At the r2SCAN+rVV10 level, the reaction Si* + 4 CH3SH(g) → Si vacancy holding 4 H + Si(SCH3)4(g) at a top Si atom (originally bonded to 4 O) on amorphous SiO2 at a free-OH density of 1.4 nm⁻² (surface area of 1.45 nm² per cell) (remark: this method missed its lab check on which materials etch; a state may be metastable; another Si also takes a fifth neighbour, which the equation doesn't show; one patch of a glass that a learned potential made; the site is in a strained three-membered ring; the surface is metastable, as it has a lower form) shows an overall reaction energy, normalized per atom removed of -0.89 eV.

According to r2SCAN, Y substituting for Si in trimolybdenum silicide in Pm-3n has a net Bader charge of yttrium of 1.21 e, a magnetic moment on the Y atom of 0 μB, an Ω_rel of 13.4 Å³ and a d_min(Y-Mo) of 2.84 Å.

According to HSE06, Hg substituting for Sn in tetragonal rutile tin dioxide (total magnetic moment 1 μB for q = -1 and 0 μB for q = -2) has a (-1/-2) charge transition level above the VBM of 2.16 eV and a (-1/-2) charge transition level below the CBM of 0.70 eV.

According to rev-vdW-DF2, the SiClF2 adsorbate on the Si/Ti-terminated Ti5Si3(0001) facet (remark: the program warned about an electronic state) has a Bader net charge Q_ads of -0.85 e, a ΔΦ upon adsorption (1 adsorbate per 1.44 nm²) of 0.25 eV and a highest adsorbate normal-mode frequency (harmonic approximation) of 822 cm^-1.

At the r2SCAN level, an In atom (bonded to 5 O; 2.74 Å from the defect) at interstitial H (charge +1; as a hydroxyl; nearest metals Zn at 2.2 Å, Zn at 2.4 Å, Zn at 2.4 Å, Zn at 2.7 Å and In at 2.7 Å) in In-Zn-O in the amorphous phase (In:Zn at. ratio 1:5) (remark: such values missed their lab check, which had only other elements; a learned potential made the glass; includes a lasting rearrangement of the glass) shows a QCC C_Q for In-115 of -224 MHz and an EFG asymmetry parameter η of 0.19.

At the optB88-vdW//rev-vdW-DF2 level, N2H4 adsorbed on Ru(0001) precovered with 1,5-cyclooctadiene at 1.3 molecules per nm² (1.59 nm² cell, cod: 1,5-cyclooctadiene) (remark: the same calculation in rev-vdW-DF2 missed its lab check on clean surfaces; the clean surface's cell may differ in width) shows a change in E_ads with respect to the pristine surface (positive = less strongly bound) of 0.46 eV.

At the HSE06+D3(BJ)//r2SCAN+rVV10 level, a 6-atom Re cluster on monolayer MoSe2 (unreacted with the surface) (remark: the same calculation in r2SCAN+rVV10 missed its lab check) shows a ΔE(upright or heaped − flat-lying) of -2.90 eV.

According to transition-state theory on rev-vdW-DF2//r2SCAN+rVV10, the reaction PH3(g) + Cl* → PH2* + HCl(g) (exchange with a surface group; the molecule's H atom bonds to the surface group's Cl atom, and the rest of the molecule stays on the surface) at a surface Ga atom on otherwise clean GaAs(110) surface (H bonded to a neighbouring As, A = 1.35 nm² per cell) (remark: not checked against measurements; a lower path may exist; the barrier may be largely the molecule's release from another site; the products lie above the transition state) has a log₁₀ of the rate of crossing the barrier from the gas, per free site, in s⁻¹, at p = 1 Torr and T = 400 °C of -2.5, a log₁₀ of the rate of crossing the barrier from the gas, per free site, in s⁻¹, at p = 1 Torr and T = 550 °C of -1.6, a log₁₀ of the rate of crossing the barrier from the gas, per free site, in s⁻¹, at p = 1 Torr and T = 700 °C of -0.9, a log₁₀ of the first-order rate constant for reaction from the adsorbed state, in s⁻¹, at 400 °C of 2.2, a log₁₀ of the first-order rate constant for reaction from the adsorbed state, in s⁻¹, at 550 °C of 4.1 and a log₁₀ of the first-order rate constant for reaction from the adsorbed state, in s⁻¹, at 700 °C of 5.4.

According to HISS, the nitrogen vacancy with an added sulfur atom near the interface of Al2O3 deposited on GaN(0001) (1.5 Å into the GaN from its (0001) gallium-face interface with Al2O3 (interface 1)) (remark: one site in one model; its depth differs with its charge; not checked against measurements) has an energy released on binding a free S atom, with the defect in charge state -1 both before and after of 2.85 eV.

According to r2SCAN+rVV10 on rev-vdW-DF2 geometries, an ordered monolayer of the carboxylic acid C5H10O2 (R-COOH → RCOO* + ½ H2, R = butyl) on bare TiC(100) (3.57 molecules per nm², 1 per cell) (remark: not checked against measurements) has an average reaction energy per adsorbate (uncoated surface and gas as reference, negative = favourable) of -1.36 eV and a bare-substrate work function of 4.57 eV.

According to r2SCAN+rVV10, Hf0.25Zr0.75O2:Si (6.25 cat%) in the monoclinic P21/c phase (fully relaxed, single Zr23Hf7Si2O64 SQS) (remark: not checked against measurements; a more distorted form of the stress-free polar phase is lower) has a ΔE vs. Pca2_1 of -33.0 meV per formula unit.

According to PW6B95-D3(BJ)//ωB97X-D3(BJ), the gas-phase conversion of SiHCl2N(CH3)2 to SiCl3N(CH3)2 via protonolysis by HCl with release of H2 (remark: the same calculation in ωB97M-V missed its lab check on activation energies) has an enthalpy of the singlet transition state relative to the separated reactants at 298 K of 141.2 kJ/mol.